DFT results

* interstitially dissolved F in the subsurface region of NiSi(010) terminated by Ni and Si, axis convention b < a < c, θ(F) = 1.7 nm⁻², preferred site 0–2.15 Å deep: rev-vdW-DF2 (remark: metastable, as a structure with a displaced host atom lies lower) height of F relative to the top atomic plane of the clean surface -2.14 Å, F–Si nearest-neighbour distance 1.73 Å, F–Ni nearest-neighbour distance 2.11 Å, Bader charge on F -0.89 e
* interstitial F in the Mo(100) subsurface, 1.3 F/nm², most stable site at depth ≤ 2.15 Å: rev-vdW-DF2 height of F relative to the top atomic plane of the clean surface -2.59 Å, F–Mo nearest-neighbour distance 2.11 Å, Bader charge on F -0.82 e
* the transition state for diffusion of F into the Si-terminated ZrSi2(021) surface, axes c < a < b, 1.6 F atoms/nm², between its most stable site on the surface and that up to 2.58 Å deep: rev-vdW-DF2 height of F relative to the top atomic plane of the clean surface -1.66 Å, F–Si nearest-neighbour distance 1.82 Å, F–Zr nearest-neighbour distance 2.21 Å, Bader charge on F -0.92 e
* F adatom on the mixed Si/Ti-terminated TiSi(210) surface, axes b < c < a, the most weakly bound atom of an adsorbed layer of 5.1 F atoms/nm² (5 per cell), with the others left on the surface, most stable site: rev-vdW-DF2 height of F relative to the top atomic plane of the clean surface 1.36 Å, F–Ti nearest-neighbour distance 1.80 Å, distance d_F–F to the nearest neighbouring F of the overlayer 3.01 Å, Bader charge on F -0.60 e
* surface-bound F atom on the Si-terminated TaSi2(10-12) slab, fluorine overlayer of 4.9 atoms/nm² (5 per cell), most loosely bound atom at its most stable binding site, others left adsorbed: rev-vdW-DF2 height of F relative to the top atomic plane of the clean surface 1.71 Å, F–Si nearest-neighbour distance 1.64 Å, distance d_F–F to the nearest neighbouring F of the overlayer 3.89 Å, Bader charge on F -0.84 e
* surface-bound F atom on the Si-terminated NiSi2(111) slab, fluorine overlayer of 5.9 atoms/nm² (3 per cell), most loosely bound atom at its most stable binding site, others left adsorbed: rev-vdW-DF2 height of F relative to the top atomic plane of the clean surface 1.76 Å, F–Si nearest-neighbour distance 1.62 Å, distance d_F–F to the nearest neighbouring F of the overlayer 3.82 Å, Bader charge on F -0.82 e
* transition state for F diffusion into Nb(110), 1.6 fluorine atoms nm⁻², on the path linking the energetically preferred surface and subsurface (to 2.15 Å depth) positions: rev-vdW-DF2 height of F relative to the top atomic plane of the clean surface -1.60 Å, F–Nb nearest-neighbour distance 2.08 Å, Bader charge on F -0.85 e
* interstitially dissolved F in the subsurface region of IrAl(110) terminated by Al and Ir, weakest-bound F at 5.9 atoms/nm² (3/cell), most stable site at 2.15–4.3 Å depth, others still adsorbed: rev-vdW-DF2 (remark: a whole plane shifted sideways, so it may depend on the slab's size; metastable, as a structure with a displaced host atom lies over 1 eV lower) height of F relative to the top atomic plane of the clean surface -2.86 Å, F–Al nearest-neighbour distance 1.79 Å, distance d_F–F to the nearest neighbouring F of the overlayer 4.83 Å, Bader charge on F -0.95 e